With r2SCAN, we obtain for C at an interstitial site (C(i)) in Rh2Si (rhodium silicide) (Pnma) a relaxation volume (192-site supercell) of 10.1 Å³, a distance from the defect atom to the nearest Si atom of 1.87 Å and a Bader charge of the C defect atom of -1.16 e.
With ωB97M-V//ωB97X-D3(BJ), we obtain for the gas-phase dissociation StBu⁻ → (CH3)2CS⁻ + CH3 (parent molecule: tert-butanethiyl radical) (remark: not checked against measurements) a dissociation energy at 0 K of 3.17 eV.
Calculations on an O atom (bonded to 2 Ga and 1 Zn; 1.46 Å from the defect) at interstitial H (charge +1; as a hydroxyl; nearest metals Ga at 2.3 Å, Zn at 2.3 Å, Ga at 2.4 Å, Ga at 2.6 Å and Zn at 2.8 Å) in Ga-Zn-O in the amorphous phase (Ga:Zn at. ratio 1:1) with r2SCAN (remark: such values missed their lab check; a learned potential made the glass) yield a quadrupole coupling C_Q of ¹⁷O of -3.62 MHz and a field-gradient asymmetry η of 0.60.
Calculations on a K-for-Bi substitution (K(Bi)) in Aurivillius-phase SrBi2Ta2O9 (Cmc21) with r2SCAN (remark: the spin is unsure) yield a unpaired electrons (charge +3) of 1, a unpaired electrons (charge +2) of 2, a unpaired electrons (charge +1) of 1, a unpaired electrons (charge 0) of 0.0 and a unpaired electrons (charge -2) of 0.0.
With PBE0-D3(BJ)//ωB97X-D3(BJ), we obtain for gaseous Fe(C2H4)(CO)3 (name: tricarbonyl(ethylene)iron) (remark: not checked against measurements; the double hybrid and the other functionals disagree) an anion vertical detachment energy of 2.56 eV.
With rev-vdW-DF2, we obtain for iodine transfer from adsorbed SiIOCH(CH2N(CH3)2)(CH3) to the Ni/Si-terminated NiSi(111) surface leaving adsorbed SiOCH(CH2N(CH3)2)(CH3) (remark: this method missed its lab check) an activation barrier from the adsorbed reactant of 0.03 eV.
Calculations on P at an interstitial site (P(i)) in W (Im-3m) (p(P2) = 1 bar, compound formation neglected) with RPBE on rescaled r2SCAN geometries (remark: not checked against measurements) yield a log10 of the solubility in P atoms per host atom (100 °C) of -70.0, a log10 of the solubility in P atoms per host atom (400 °C) of -40.9 and a log10 of the solubility in P atoms per host atom (800 °C) of -27.3.
Calculations on a freestanding (11-20)-oriented α-Al2O3 (corundum structure, R-3c) film 10 cation layers thick (pristine surface, indexed using lattice parameters 4.8, 4.8 and 13.0 Å) with r2SCAN+rVV10 (remark: not checked against measurements) yield a surface energy (mean of both faces) of 2.53 J/m2, an energy relative to the bulk α (corundum, R-3c) phase of 281.0 meV per cation and a magnitude of the difference between its faces' vacuum levels of 0.00 eV.
Calculations on an isolated system of one neutral scandium atom and one neutral lanthanum atom (head-on approach along the lowest potential curve found, at the stated c.m. energy) with scalar-relativistic ωB97M-V (remark: not checked against measurements) yield a distance of closest approach (at 1000 eV) of 0.609 Å and a distance of closest approach (at 3000 eV) of 0.4285 Å.
With r2SCAN ΔSCF on r2SCAN+rVV10 geometries, we obtain for a C atom (in C2H6N; bonded to 3 H and N; one of 4 alike) of reacted Sn(NMe2)4 (split into C4H12Cl2N2Sn (with Cl2 from the slab, with no bond to the surface) and 2 × C2H6N (on Si)) on Cl–Si(100)(2×1) with one Si–Cl bond per dimer atom (surface coverage 0.85 nm⁻²) (remark: its lab check passed, but had no case like this; other products may be lower) a core-level C 1s binding energy (from the vacuum level of the adsorbate-free surface, calibrated to one measured line) of 290.32 eV.
Calculations on a Ga atom (neighbours O at 1.81, 1.81 and 1.84 Å; nearest metal In at 3.01 Å; 1.91 Å from the defect) with the most spin in its sphere at an O vacancy (charge +1; the missing O was bonded to 2 In and 2 Ga; nearest metals Ga at 1.9 Å, In at 2.0 Å, In at 2.6 Å, Ga at 2.7 Å and Zn at 3.0 Å) in amorphous In-Ga-Zn-O (In:Ga:Zn = 2:3:1) with r2SCAN (remark: not checked against measurements; a learned potential made the glass; this method's Ga and In couplings were 30 to 70% too small in two measured radicals; the isotropic part lacks core polarization; this form is never the stable one in HSE06) yield an isotropic ⁶⁹Ga hyperfine coupling of 1148 MHz, a principal ⁶⁹Ga hyperfine value (smallest in size) of 1088 MHz, a principal ⁶⁹Ga hyperfine value (middle in size) of 1092 MHz and a principal ⁶⁹Ga hyperfine value (largest in size) of 1264 MHz.
With rev-vdW-DF2//r2SCAN+rVV10, we obtain for atomic Cl adsorbed on GaAs(100)-(2×2), ending in As dimers with one H each (coverage of 0.78 nm⁻²) (remark: not checked against measurements; a bond of the surface opens) an adsorption energy (negative if bound) of -2.20 eV and an adsorption energy (against half a free Cl2 molecule) of -0.79 eV.